Calculated properties

Within r²SCAN+rVV10, NpInPbBr$_{6}$ in P-31c is found to have a spacing between the uppermost valence band and the next one of like spin of 0.07 eV.

Within DFT (r2SCAN), GaCu$_{2}$YSr$_{2}$O$_{7}$ in Ima2 is found to have a spacing between the uppermost valence band and the next one of like spin of 0.00 eV.

Within r²SCAN+U+rVV10, CsV(C$_{2}$O$_{4}$)$_{2}$·6H$_{2}$O in C2/m is found to have a spacing between the uppermost valence band and the next one of like spin of 0.09 eV and an absolute energy difference between the majority- and minority-spin VBMs of 1.03 eV.

CaMnB$_{2}$O$_{6}$ in R-3 was studied in r²SCAN+U, where its spacing between the uppermost valence band and the next one of like spin equals 0.01 eV.

K2Ir(IO3)6 in R-3 was studied in DFT (r2SCAN), where its spacing between the uppermost valence band and the next one of like spin equals 0.00 eV.

Within DFT (r2SCAN), NbCr$_{3}$Ag$_{2}$S$_{8}$ in P2/m is found to have a spacing between the uppermost valence band and the next one of like spin of 0.25 eV.

Within DFT (r2SCAN), monoclinic Y$_4$MnS$_7$ in Cm is found to have a spacing between the uppermost valence band and the next one of like spin of 0.12 eV.

Within r²SCAN+rVV10, monoclinic Rb$_2$NaUTe$_4$ in P2/m is found to have a spacing between the uppermost valence band and the next one of like spin of 0.07 eV.

CaMnO3 in P6322 was studied in r²SCAN+U, where its spacing between the uppermost valence band and the next one of like spin equals 0.34 eV.

AlPuNa$_{2}$H$_{8}$ in P2/m was studied in DFT (r2SCAN), where its spacing between the uppermost valence band and the next one of like spin equals 0.33 eV.

Within DFT (r2SCAN), NpNi$_{2}$Tl$_{2}$S$_{4}$ in C2/m is found to have a spacing between the uppermost valence band and the next one of like spin of 0.06 eV.

Within r²SCAN+rVV10, PuScK$_{2}$S$_{4}$ in P2/m is found to have a spacing between the uppermost valence band and the next one of like spin of 0.17 eV.

Within r²SCAN+U, Na$_{3}$CrP$_{2}$O$_{8}$ in C2/m is found to have a spacing between the uppermost valence band and the next one of like spin of 0.17 eV.

Within r²SCAN+U, VFe$_{3}$Li$_{2}$O$_{8}$ in R-3m is found to have a spacing between the uppermost valence band and the next one of like spin of 0.17 eV.

KCeO2 in R-3m was studied in r²SCAN+U, where its spacing between the uppermost valence band and the next one of like spin equals 0.00 eV.

MnK$_{6}$S$_{4}$ in P6$_{3}$mc was studied in r²SCAN+rVV10, where its spacing between the uppermost valence band and the next one of like spin equals 0.00 eV.